Simulation summary

| Formula | Symmetry | Method | Result |
|---|---|---|---|
| ordered Rb1.5K0.5TlI3 | C2/m | r²SCAN+rVV10 | number of 4p electrons per rubidium atom in filled states 6.0; DOS-weighted average of E − E<sub>VBM</sub> over occupied Rb 4p states -9.85 eV; number of 3p electrons per potassium atom in filled states 6.0; DOS-weighted average of E − E<sub>VBM</sub> over occupied K 3p states -12.68 eV; number of 6s electrons per thallium atom in filled states 2.0; DOS-weighted average of E − E<sub>VBM</sub> over occupied Tl 6s states -3.58 eV |
| Ag<sub>2</sub>Cu<sub>2</sub>La<sub>3</sub> | C2/m | r²SCAN | number of 5d electrons per lanthanum atom in filled states 2.3; occupied La 5d band centre relative to E<sub>F</sub> -1.80 eV; number of 4f electrons per lanthanum atom in filled states 0.1; occupied La 4f band centre relative to E<sub>F</sub> -1.81 eV; number of 3d electrons per copper atom in filled states 9.7; occupied Cu 3d band centre relative to E<sub>F</sub> -3.31 eV |
| PdNi<sub>2</sub>Co | P4/mmm | r²SCAN | number of 3d electrons per cobalt atom in filled states 7.7; occupied Co 3d band centre relative to E<sub>F</sub> -3.10 eV; number of 3d electrons per nickel atom in filled states 8.8; occupied Ni 3d band centre relative to E<sub>F</sub> -2.20 eV; number of 4d electrons per palladium atom in filled states 9.3; occupied Pd 4d band centre relative to E<sub>F</sub> -3.25 eV |
| Sr<sub>2</sub>GeAsN | P2<sub>1</sub>/m | r²SCAN | number of 4s electrons per germanium atom in filled states 1.5; DOS-weighted average of E − E<sub>VBM</sub> over occupied Ge 4s states -8.30 eV; number of 4p electrons per germanium atom in filled states 2.4; DOS-weighted average of E − E<sub>VBM</sub> over occupied Ge 4p states -3.58 eV; number of 4s electrons per arsenic atom in filled states 1.7; DOS-weighted average of E − E<sub>VBM</sub> over occupied As 4s states -10.76 eV |
| Pb<sub>2</sub>BaCs<sub>3</sub>Br<sub>9</sub> | P-3m1 | r²SCAN+rVV10 | number of 5p electrons per cesium atom in filled states 6.0; DOS-weighted average of E − E<sub>VBM</sub> over occupied Cs 5p states -7.76 eV; number of 5p electrons per barium atom in filled states 6.0; DOS-weighted average of E − E<sub>VBM</sub> over occupied Ba 5p states -11.82 eV; number of 6s electrons per lead atom in filled states 2.0; DOS-weighted average of E − E<sub>VBM</sub> over occupied Pb 6s states -6.43 eV |
| K<sub>2</sub>CaS<sub>2</sub>O<sub>8</sub> | R-3m | r²SCAN | number of 3p electrons per potassium atom in filled states 6.0; DOS-weighted average of E − E<sub>VBM</sub> over occupied K 3p states -10.95 eV; number of 3p electrons per sulfur atom in filled states 1.2; DOS-weighted average of E − E<sub>VBM</sub> over occupied S 3p states -5.78 eV; number of 2p electrons per oxygen atom in filled states 5.0; DOS-weighted average of E − E<sub>VBM</sub> over occupied O 2p states -2.53 eV |
| BiAgPd<sub>5</sub> | P4/mmm | r²SCAN | number of 6p electrons per bismuth atom in filled states 3.0; occupied Bi 6p band centre relative to E<sub>F</sub> -3.77 eV |
| Cs3F5 | Fdd2 | r²SCAN | number of 5p electrons per cesium atom in filled states 5.9; DOS-weighted average of E − E<sub>VBM</sub> over occupied Cs 5p states -5.60 eV; number of 2p electrons per fluorine atom in filled states 5.5; DOS-weighted average of E − E<sub>VBM</sub> over occupied F 2p states -1.77 eV |